{"formula": "hexagonal Ta2N", "sg": "P-31m", "case": "Ba_Ta, 1 in every 18 substituted", "xc": "GGA-PBEsol", "substitutional energy [eV]": 5.67}
{"formula": "K5AuO2Te", "sg": "P4/mmm", "case": "Mg substituting for Au, 1 in 4", "xc": "r²SCAN", "net spin magnetic moment per cell [μ_B]": 1, "max. atomic spin moment ms [μ_B]": 0.027}
{"formula": "rhombohedral InSnSb2", "sg": "R-3m", "case": "Mg_In, 1 in every 7 substituted", "xc": "r²SCAN", "substitutional energy [eV]": -0.20}
{"formula": "orthorhombic Ru3PtNi2", "sg": "Pmma", "xc": "GGA-PBEsol", "DOS within ~0.4 eV of EF [states/eV per atom]": 1.449}
{"formula": "hexagonal Y3AuAl3Si2(10-10)", "sg": "P-62m", "case": "12.0 Å thin film", "xc": "r²SCAN+SOC", "work function [eV]": 2.86}
{"formula": "rhombohedral In3AlN4(11-20)", "sg": "R-3m", "case": "4.8 Å thin film", "xc": "r²SCAN", "work function [eV]": 4.58}
{"formula": "NaAlSe2", "sg": "C2/c", "case": "Sb substituting for Se, 1 in 16", "xc": "PBEsol+D3(BJ)", "net spin magnetic moment per cell [μ_B]": 1, "max. atomic spin moment ms [μ_B]": 0.251}
{"formula": "Bi2Se2ClI", "sg": "P3m1", "case": "S substituting for I, 1 in 4", "xc": "SCAN", "theoretical maximum bandgap in the neighbourhood of the Fermi energy [eV]": 0.879, "theoretical HOMO-LUMO gap [eV]": 0.000}